Simulation summary

Nb<sub>5</sub>Se<sub>4</sub> (space group I4/m, tetragonal), Nb-site Hf (12-fold site), 1 in every 15 substituted / HSE06 / density of states within about 0.4 eV of the Fermi level: 0.408 states/eV per atom
Hf<sub>2</sub>ZrTaSe<sub>8</sub> (space group Pm, monoclinic), two-dimensional structure, thickness 1 layer / HSE06+D3(BJ) / calculated band gap: 0.00 eV
Rh4Ni5, (100) film, about 8 Å thick ({110} on the underlying cubic axes), with Fe for the outermost Ni / r2SCAN (remark: doubtful) / work function: 4.22 eV
(001)-oriented NaCl-type USb surface, 18.3 Å thick / PBEsol / work function: 4.13 eV
SrPbSe<sub>2</sub> (space group R-3m, rhombohedral) / r2SCAN / formation energy: -1.51 eV/atom
TaNbW<sub>2</sub> (space group Fm-3m, cubic) / WC / density of states within about 0.2 eV of the Fermi level: 0.687 states/eV per atom / mean Fermi velocity: 7.142 10⁵ m/s
CsLi<sub>2</sub>BaBr<sub>5</sub> (space group P4/mmm, tetragonal), Ba-site Rb, 1 in every 4 substituted / PBEsol / calculated widest gap near the Fermi level: 4.159 eV / calculated gap between filled and empty levels: 0.000 eV
CoCuAl4 (space group P3m1), Ga substituting for Al (next to 9 Al and 3 Cu), 1 in 16 / MACE-MPA-0 (machine-learned potential) / substitution energy: 0.13 eV
L21 UNi<sub>2</sub>In / PET-OMat-S (machine-learned potential) / volume: 16.9 Å³/atom
Hf<sub>3</sub>Zr<sub>2</sub>Se<sub>7</sub>Te<sub>3</sub> (space group P3m1, trigonal), Se-site I (site 6 of 7), 1 in every 21 substituted / rev-vdW-DF2 / density of states within about 0.4 eV of the Fermi level: 0.247 states/eV per atom
CaMgGe (space group P31m), neutral Ge vacancy (next to 3 Ca and 6 Mg), 27-atom cell / r2SCAN / mean outward shift of the defect site's first shell of neighbours: -0.015 Å / largest shift of a host atom: 0.097 Å
cubic DyFe4Cu3O12 (space group Im-3), Re-for-Fe substitution, 1 in 8 / PBEsol / substitution energy: -0.47 eV